Computed values

| compound | symmetry | method | result |
|---|---|---|---|
| rhombohedral La2MgNiO6 | R-3 | r2SCAN+U | bulk modulus B0 168 GPa |
| monoclinic NiPd3Si4 | P21/m | DFT (r2SCAN) | shear modulus 70 GPa; E 184 GPa |